compound & space group & case & functional & remark & n_H(295 K) from the magnitude of the mean Hall coefficient [×10²² cm⁻³] & Hall mobility per nm of mean free path at 295 K [cm2/V·s] \\
\hline
Hf4CuSi4 & C2/m & r2SCAN structure, axes b < c < a & r²SCAN + Boltzmann transport with a constant mean free path & this method missed its lab check & 0.932 & 3.14 \\
silver subfluoride (Ag2F) & #164 & r2SCAN lattice parameters and atomic positions & r²SCAN+SOC + Boltzmann transport with a constant mean free path & the same calculation in r2SCAN missed its lab check; so anisotropic that a polycrystal's value can lie far from the mean & 3.19 & 0.833 \\
orthorhombic NbOsTe4 & #31 & r2SCAN-optimized geometry with lattice parameters a < b < c & r²SCAN + Boltzmann transport with a constant mean free path & this method missed its lab check; without dispersion, so weakly bound layers or chains may lie too far apart; so anisotropic that a polycrystal's value can lie far from the mean & 0.317 & 3.36 \\
Zr4NiP & P4/mcc & r2SCAN structure & PBEsol + Boltzmann transport with a constant mean free path & the same calculation in r2SCAN missed its lab check & 3.10 & 1.13 \\
tetragonal AgHf & #129 & r2SCAN lattice parameters and atomic positions & r²SCAN+SOC + Boltzmann transport with a constant mean free path & the same calculation in r2SCAN missed its lab check & 5.14 & 0.868 \\
monoclinic As2W & #12 & relaxed using the r2SCAN functional, b the shortest axis and a the longest & HSE06 + Boltzmann transport with a constant mean free path & the same calculation in r2SCAN missed its lab check; so anisotropic that a polycrystal's value can lie far from the mean & 7.57 & 0.283 \\
orthorhombic B2LuRu & #62 & r2SCAN-relaxed structure, b < a < c & PBEsol + Boltzmann transport with a constant mean free path & the same calculation in r2SCAN missed its lab check & 1.68 & 1.78 \\
L12 LuPt3 & #221 & r2SCAN lattice parameters and atomic positions & PBEsol + Boltzmann transport with a constant mean free path & the same calculation in r2SCAN missed its lab check & 1.91 & 3.13 \\
Hf2CuSi4 & Cmcm & r2SCAN structure, axes c < a < b & PBEsol + Boltzmann transport with a constant mean free path & the same calculation in r2SCAN missed its lab check; so anisotropic that a polycrystal's value can lie far from the mean & 1.08 & 2.50 \\
hexagonal RuSiZr & #189 & r2SCAN lattice parameters and atomic positions & r²SCAN + Boltzmann transport with a constant mean free path & this method missed its lab check; so anisotropic that a polycrystal's value can lie far from the mean & 1.94 & 2.12 \\
hexagonal CuGaZr & #194 & r2SCAN lattice parameters and atomic positions & LAK + Boltzmann transport with a constant mean free path & the same calculation in r2SCAN missed its lab check; the lattice has imaginary phonons at 295 K in one or more functionals & 2.98 & 1.95 \\
Ni3Sn4 & C2/m & r2SCAN structure, axes b < c < a & HSE06 + Boltzmann transport with a constant mean free path & the same calculation in r2SCAN missed its lab check; so anisotropic that a polycrystal's value can lie far from the mean & 1.90 & 2.36 \\
LuB4 & P4/mbm & r2SCAN structure & r²SCAN + Boltzmann transport with a constant mean free path & this method missed its lab check; the bands' parts of the mean Hall coefficient nearly cancel, so unequal scattering could change even its sign; so anisotropic that a polycrystal's value can lie far from the mean & 1.29 & 1.68 \\
TiNi2Cu & Pmmn & r2SCAN structure, axes a < c < b & r²SCAN + Boltzmann transport with a constant mean free path & this method missed its lab check; so anisotropic that a polycrystal's value can lie far from the mean & 7.45 & 0.713 \\
ScFeB4 & Pbam & r2SCAN structure, axes c < a < b & HSE06 + Boltzmann transport with a constant mean free path & the same calculation in r2SCAN missed its lab check & 0.537 & 1.53 \\
PbTa3S6 & P63/mcm & r2SCAN structure & HSE06 + Boltzmann transport with a constant mean free path & the same calculation in r2SCAN missed its lab check; so anisotropic that a polycrystal's value can lie far from the mean & 0.540 & 2.97 \\
monoclinic OsSi2 & #12 & relaxed using the r2SCAN functional, b the shortest axis and a the longest & PBEsol + Boltzmann transport with a constant mean free path & the same calculation in r2SCAN missed its lab check; it has a gap, or nearly one, in some functional, so may be no metal; so anisotropic that a polycrystal's value can lie far from the mean & 1.60 & 0.572 \\
tetragonal Nb5Se4 & #87 & r2SCAN lattice parameters and atomic positions & r²SCAN + Boltzmann transport with a constant mean free path & this method missed its lab check & 1.87 & 1.62 \\
orthorhombic B4OsY & #55 & r2SCAN-relaxed structure, c < a < b & PBEsol + Boltzmann transport with a constant mean free path & the same calculation in r2SCAN missed its lab check & 0.757 & 3.01 \\
BaCd & Pm-3m & r2SCAN structure & r²SCAN + Boltzmann transport with a constant mean free path & this method missed its lab check & 3.40 & 1.16 \\
cubic CLu3Sn & #221 & r2SCAN lattice parameters and atomic positions & LAK + Boltzmann transport with a constant mean free path & the same calculation in r2SCAN missed its lab check & 0.948 & 3.10 \\
cubic CInY3 & #221 & r2SCAN lattice parameters and atomic positions & r²SCAN + Boltzmann transport with a constant mean free path & this method missed its lab check; its Fermi surface is small, so slight doping could change this greatly & 0.0322 & 7.18 \\
tetragonal H4HfV2 & #88 & r2SCAN lattice parameters and atomic positions & LAK + Boltzmann transport with a constant mean free path & the same calculation in r2SCAN missed its lab check & 8.61 & 0.511 \\
ReBe2 & P63/mmc & r2SCAN structure & LAK + Boltzmann transport with a constant mean free path & the same calculation in r2SCAN missed its lab check & 11.4 & 0.575 \\
CsCl-type AuMg & - & r2SCAN lattice parameters and atomic positions & r²SCAN + Boltzmann transport with a constant mean free path & this method missed its lab check & 16.9 & 0.421 \\
orthorhombic Ge2NiY & #63 & r²SCAN geometry, a < c < b setting & PBEsol + Boltzmann transport with a constant mean free path & the same calculation in r2SCAN missed its lab check & 2.52 & 1.66 \\
tetragonal AsGaPd5 & #123 & r2SCAN lattice parameters and atomic positions & PBEsol + Boltzmann transport with a constant mean free path & the same calculation in r2SCAN missed its lab check & 39.7 & 0.0401 \\
eta-MgZn2 & - & r2SCAN lattice parameters and atomic positions & PBEsol + Boltzmann transport with a constant mean free path & the same calculation in r2SCAN missed its lab check & 2.55 & 1.70 \\
cubic CaSn3 & #221 & r2SCAN lattice parameters and atomic positions & PBEsol + Boltzmann transport with a constant mean free path & the same calculation in r2SCAN missed its lab check; the lattice has imaginary phonons at 295 K in one or more functionals & 2.17 & 1.38 \\
hexagonal Nb3S6Sn & #193 & r2SCAN lattice parameters and atomic positions & PBEsol + Boltzmann transport with a constant mean free path & the same calculation in r2SCAN missed its lab check; so anisotropic that a polycrystal's value can lie far from the mean & 0.418 & 4.01 \\
orthorhombic AsCuPtS2 & #36 & r²SCAN geometry, a < c < b setting & PBEsol + Boltzmann transport with a constant mean free path & the same calculation in r2SCAN missed its lab check; its Fermi surface is small, so slight doping could change this greatly; it has a gap, or nearly one, in some functional, so may be no metal & 0.0586 & 5.66 \\
monoclinic Al8Mo3 & #12 & r2SCAN-relaxed structure, b < a < c & r²SCAN+SOC + Boltzmann transport with a constant mean free path & the same calculation in r2SCAN missed its lab check; its Fermi surface is small, so slight doping could change this greatly; it has a gap, or nearly one, in some functional, so may be no metal & 0.0477 & 2.87 \\